DFT results

Task: estimate the scalar-relativistic r²SCAN result for an isolated pair of neutral Li and O atoms (lowest electronic state found, spin-unrestricted).
Answer: net number of unpaired spins (0.25 Å apart) 1, net number of unpaired spins (0.3 Å apart) 1, net number of unpaired spins (0.35 Å apart) 1, net number of unpaired spins (0.4 Å apart) 1, net number of unpaired spins (0.45 Å apart) 1 and net number of unpaired spins (0.5 Å apart) 1

Task: estimate the DFT (r2SCAN) result for the Hᵢ–Hᵢ pair in β-N₄Si₃ (charge 0, C3h symmetry, local vibrational mode: the only one, mainly a stretch of H-H).
Answer: harmonic wavenumber 4465 cm-1 and harmonic wavenumber (D in place of H at both of the defect's H) 3158 cm-1

Task: estimate the PBE0-D3(BJ)//ωB97X-D3(BJ) result for the electron-attachment-induced cleavage of vapor-phase InI₂ into neutral InI and the atomic iodine anion (remark: not checked against measurements).
Answer: thermochemical threshold energy at 0 K -1.85 eV

Task: estimate the scalar-relativistic r²SCAN result for an isolated pair of neutral Ni atoms (lowest electronic state found).
Answer: energy of the next electron configuration found above the lowest (0.9 Å apart) 0.15 eV, energy of the next electron configuration found above the lowest (1 Å apart) 0.26 eV, energy of the next electron configuration found above the lowest (1.1 Å apart) 0.08 eV, energy of the next electron configuration found above the lowest (1.3 Å apart) 0.11 eV, energy of the next electron configuration found above the lowest (1.4 Å apart) 0.31 eV and energy of the next electron configuration found above the lowest (1.5 Å apart) 0.14 eV

Task: estimate the PBEsol ΔSCF on r²SCAN+rVV10 geometries result for a surface Ti atom (bonded to H and 8 Si, and to C and Co of the adsorbate; level with the adsorbate-free surface's top heavy atom) beside intact adsorbed CoCp2 on clean (001)-oriented C54 TiSi₂ surface (adsorbed at a surface density of 0.64 × 10¹⁴ per cm²) (remark: its lab check passed, but had no case like this; the thin slab distorts; the surface is metastable, as it has a lower form; partly dissociated, with a bond stretched by over 18%; its calibration, in a metal, may not carry over).
Answer: core-level Ti 2p3/2 binding energy (from the Fermi level, calibrated to one measured line) 453.88 eV

Q: What does a collision-limit estimate on PBE0-D3(BJ) give for the gas-phase reaction AlH2(OtBu) → AlH2 + OtBu (remark: not checked against measurements)?
A: The log10 of an upper bound on the high-pressure rate constant in s⁻¹ (200 °C) is -32.4, the log10 of an upper bound on the high-pressure rate constant in s⁻¹ (300 °C) is -23.5 and the log10 of an upper bound on the high-pressure rate constant in s⁻¹ (400 °C) is -17.3.

Task: estimate the HSE06-D3//r²SCAN+rVV10 result for SiH₂Cl₂ on hydroxylated rutile SnO₂(110) (4.7 terminal OH, 4.7 bridging OH per nm²) (molecularly adsorbed at 0.78 per nm²) (remark: not checked against measurements; depends on the slab's thickness).
Answer: adsorption energy (negative if bound) -0.52 eV

Task: estimate the transition-state theory on r²SCAN+rVV10 (no better than guessing on published processes) result for the initial uptake of bis(cyclopentadienyl)ruthenium with no inhibitor on Ru(0001) (clean) vs. a-Al₂O₃ (7.2 OH nm⁻²) (gas-phase precursor at a pressure of 10 Pa) (remark: this method missed its lab check on sticking probabilities; first steps on ideal surfaces, not a film's selectivity; one patch of a glass that a learned potential made; the slab has a lower form; this approach missed its lab check on selectivity; uptake on Ru(0001) may be too high).
Answer: log10 of the uptake rate on Ru(0001) over that on Al2O3 (150 °C) 20.1, log10 of the uptake rate on Ru(0001) over that on Al2O3 (250 °C) 17.2 and log10 of the uptake rate on Ru(0001) over that on Al2O3 (350 °C) 15.1